With PBEsol, we obtain for the neutral Mg vacancy in MgO4SiZn [Imma] (28-atom supercell, referenced to the pure elements) an energy of formation of 8.16 eV.